DFT results

## ordered Ta0.25Nb1.75N (space group P3m1)
optB88-vdW results
electronic DOS in a window of about ±0.4 eV centered on the Fermi energy: 0.435 states/eV per atom